| compound | space group | method | electron-phonon resistivity at 300 K [μΩ·cm] |
|---|---|---|---|
| Nb2Ti3C3N2 | R-3m | DFT-r2SCAN | 22.8 |
| RuNb2B2 | P4/mnc | DFT-r2SCAN | 66.2 |